First-principles data

formula	space group	system	theory	remark	result
SrNiGeN	No. 129	-	HSEsol+SOC	doubtful	electronic DOS in a window of about ±0.2 eV centered on the Fermi energy 0.163 states/eV per atom
V4CoAg	No. 123	-	HSE06	-	electronic DOS in a window of about ±0.2 eV centered on the Fermi energy 0.795 states/eV per atom
Zn4CdS3Se2	No. 107	-	r2SCAN	-	electronic DOS in a window of about ±0.2 eV centered on the Fermi energy 0.079 states/eV per atom
MgPbCdCuTe4	P2/m	-	LAK	-	electronic DOS in a window of about ±0.2 eV centered on the Fermi energy 0.445 states/eV per atom
Ti4ZnCoN2	No. 38	under biaxial strain of +1.2% in the (010) plane	PBEsol	-	electronic DOS in a window of about ±0.2 eV centered on the Fermi energy 0.619 states/eV per atom; E(ε) − E(0) 4.367 meV atom⁻¹; average in-plane stress (tensile positive) 4.861 GPa
ordered Mg0.25Cd0.75	No. 221	at the lattice parameters of MgIn3	MN12-SX	-	electronic DOS in a window of about ±0.2 eV centered on the Fermi energy 0.373 states/eV per atom; average band velocity magnitude at E_F 13.24 10⁵ m/s
SnPb3C2Ge2	No. 25	-	PBEsol	-	electronic DOS in a window of about ±0.2 eV centered on the Fermi energy 0.284 states/eV per atom
Au3Ag	No. 139	-	PBEsol	-	electronic DOS in a window of about ±0.2 eV centered on the Fermi energy 0.273 states/eV per atom; average band velocity magnitude at E_F 12.22 10⁵ m/s; polarization-averaged intraband plasma energy 8.236 eV; ab-plane unscreened plasma frequency 8.140 eV; ω_p ∥ c 8.425 eV; mean ρ_0 × λ over crystal directions 9.208 10⁻¹⁶ Ω m²
HfIn3N4	No. 221	under biaxial strain of +0.8% in the (110) plane	TPSS	-	electronic DOS in a window of about ±0.2 eV centered on the Fermi energy 0.269 states/eV per atom; E(ε) − E(0) 1.054 meV atom⁻¹; average in-plane stress (tensile positive) 2.042 GPa
Pt4Cu3	No. 146	-	WC	-	electronic DOS in a window of about ±0.2 eV centered on the Fermi energy 0.819 states/eV per atom
CaYPd4In2	No. 187	-	PBEsol	-	electronic DOS in a window of about ±0.2 eV centered on the Fermi energy 0.514 states/eV per atom; Voigt–Reuss–Hill shear modulus 33.60 GPa; E_Hill 89.93 GPa; single-crystal elastic constant C11 156.0 GPa; single-crystal elastic constant C12 86.61 GPa; single-crystal elastic constant C13 61.16 GPa
HfFe4Pd	No. 216	[110], [001] shear strain component = +6.75%	r2SCAN	-	electronic DOS in a window of about ±0.2 eV centered on the Fermi energy 0.694 states/eV per atom; spin polarization near E_F -62.95 %; maximum site-projected spin moment 2.696 Bohr magnetons; E(ε) − E(0) 17.92 meV atom⁻¹; stress in shear 6.282 GPa
GeSb2Se2Te2	No. 166	-	optPBE-vdW	-	electronic DOS in a window of about ±0.2 eV centered on the Fermi energy 0.097 states/eV per atom
LaCd2SnGe	No. 107	at the lattice parameters of LaAg2SnGe	r2SCAN	-	electronic DOS in a window of about ±0.2 eV centered on the Fermi energy 0.399 states/eV per atom; polarization-averaged intraband plasma energy 5.116 eV; ab-plane unscreened plasma frequency 3.991 eV; ω_p ∥ c 6.831 eV; mean ρ_0 × λ over crystal directions 14.89 10⁻¹⁶ Ω m²; resistivity–mean free path product in the basal plane 23.75 10⁻¹⁶ Ω m²
PtRh2Cd	Cmmm	-	r2SCAN	-	electronic DOS in a window of about ±0.2 eV centered on the Fermi energy 0.963 states/eV per atom; average band velocity magnitude at E_F 4.296 10⁵ m/s
B11 TiCu	-	under biaxial strain of -3% in the (110) plane	r2SCAN	-	electronic DOS in a window of about ±0.2 eV centered on the Fermi energy 0.537 states/eV per atom; average band velocity magnitude at E_F 4.175 10⁵ m/s; E(ε) − E(0) 24.90 meV atom⁻¹; average in-plane stress (tensile positive) -10.27 GPa